Computed values

According to PBEsol on HSE06 geometries, N on C's site next to a vacancy of Si in 4H-SiC (P63mc) (4H polytype, charge -1, spin 1, on the hexagonal site of C and the quasi-cubic site of Si, about Cs symmetry, nucleus: C with 3 Si at 1.82 to 1.84 Å, with the most spin, mean of 2 alike) has a ¹³C Fermi contact term a of 46.4 MHz, a dipolar ¹³C hyperfine coupling constant T (A∥ = a_iso + 2T) of 21.1 MHz and a local spin population from Voronoi analysis of 0.495 electrons.
At the PBEsol on HSE06 geometries level, the vacancy–H complex (V_C–Hᵢ) in diamond (carbon) (charge 0, spin 3/2, about C3v symmetry, nucleus: C with 4 C at 1.54 Å, 2.52 Å from the atom with the most spin, mean of 3 alike, the lower in isotropic coupling's size of 2 such) (remark: a state with opposed spins is lower; not HSE06's ground state) shows a ¹³C Fermi contact term a of 3.26 MHz, a dipolar ¹³C hyperfine coupling constant T (A∥ = a_iso + 2T) of -0.35 MHz and a local spin population from Voronoi analysis of 0.014 electrons.
According to DD-PBE0 on HSE06 geometries, the C–C complex (CO–CSi) in low quartz (silicon(IV) oxide) (charge -1, spin 1/2, about C1 symmetry, nucleus: C with 1 C at 1.50 Å and 2 Si at 1.85 to 2.08 Å, part of the defect and with the most spin) (remark: this charge is never the stable one) has a ¹³C Fermi contact term a of 112 MHz, a dipolar ¹³C hyperfine coupling constant T (A∥ = a_iso + 2T) of 72.1 MHz and a local spin population from Voronoi analysis of 0.839 electrons.
According to DD-PBE0 on HSE06 geometries, the C–H complex (C_Si–Hᵢ) in diamond cubic elemental silicon (Fd3̄m, #227) (charge 0, spin 1/2, about C3v symmetry, nucleus: C with 1 H at 1.12 Å and 3 Si at 1.97 Å, part of the defect, 3.26 Å from the atom with the most spin) has a ¹³C Fermi contact term a of 81.8 MHz, a dipolar ¹³C hyperfine coupling constant T (A∥ = a_iso + 2T) of 5.90 MHz and a local spin population from Voronoi analysis of 0.057 electrons.